At the RPA@PBEsol level, Hf2FeN [R3m] (remark: doubtful: it includes the strain energy of another functional's geometry) shows a formation energy of -0.74 eV/atom.
When Mg2Cu (orthorhombic, Fddd) is measured, the formation enthalpy is -29.5 kJ/mol (298 K). According to vdW-DF2, Mg2Cu [#225] has a formation energy of -0.12 eV/atom.
According to DFT-PBEsol, Zr6RuIn2 [#189] has a formation energy of -0.33 eV/atom.
At the DFT-PBEsol level, YSiGe [#194] shows a formation energy of -0.57 eV/atom.
At the DFT-r2SCAN level, PbSnZnSe3 [I4mm] shows a formation energy of -0.49 eV/atom.
At the DFT-PBEsol level, La3Pd4Pb4 [#71] shows a formation energy of -0.59 eV/atom.
According to DFT-HSE06, CaLaGdCu6 [#194] (remark: doubtful: it includes the strain energy of another functional's geometry) has a formation energy of -0.13 eV/atom.
At the MACE-MPA-0 (machine-learned potential) level, CoIn2Si2 [#12] shows a formation energy of 0.02 eV/atom.
At the DFT-PBEsol level, BaAu [Pm-3m] shows a formation energy of -0.63 eV/atom.
At the DFT-r2SCAN level, TlCuTiS3 [#11] shows a formation energy of -1.01 eV/atom.
At the DFT-PBEsol level, HfTiMn2Cu8Ga4 [#139] shows a formation energy of -0.13 eV/atom.
At the GAM level, Ba2AlSnAs [#11] shows a formation energy of -0.25 eV/atom.
At the MS-PBEl level, YScAu2Si2 [P3m1] shows a formation energy of -0.84 eV/atom.
According to DFT-r2SCAN, CrMoIr2 [P2/m] (remark: doubtful: it includes the strain energy of another functional's geometry) has a formation energy of -0.17 eV/atom.
According to DFT-PBEsol, Hf4Pt3Ag [Pm] has a formation energy of -0.82 eV/atom.
According to DFT (LDA), Hf3ZrS7Se [P3m1] (remark: doubtful: it includes the strain energy of another functional's geometry) has a formation energy of -1.65 eV/atom.
At the rev-vdW-DF2 level, ZrGe2SSe5 [#8] shows a formation energy of -0.50 eV/atom.
At the PET-OMAD-S (machine-learned potential) level, Sc3BiSe2 [Immm] shows a formation energy of -1.35 eV/atom.
At the MACE-MPA-0 (machine-learned potential) level, MoIr2Co [Cmcm] shows a formation energy of -0.24 eV/atom.
At the RPA@r2SCAN level, PbSrSTe [#160] shows a formation energy of -1.39 eV/atom.
According to SevenNet-0 (machine-learned potential), Fe8Co3Pt2Ni3 [#38] has a formation energy of -0.08 eV/atom.
At the DFT-r2SCAN level, YGaCu2O2Se2 [P4mm] shows a formation energy of -1.43 eV/atom.
At the SOGGA level, ZnAl2GeO6 [#164] (remark: doubtful: it includes the strain energy of another functional's geometry) shows a formation energy of -2.14 eV/atom.
At the DFT (LDA) level, MnGeSe4 [#12] (FM state) (remark: doubtful: it includes the strain energy of another functional's geometry) shows a formation energy of -0.23 eV/atom.